Computed values

With B3LYP-D4/C-PCM with 12 explicit outer waters, we obtain for [Zn(C2H8N2)3]2+ (solvent: water) (octahedral, singlet, ligand bound by 6 amine N; ligand, in any protonation state: ethylenediamine) an average Zn–N(amino) bond distance of 2.208 Å, a number of H-bonds donated by the solute to the outer waters of 2 and a number of H-bonds accepted from outer-shell waters of 0.00.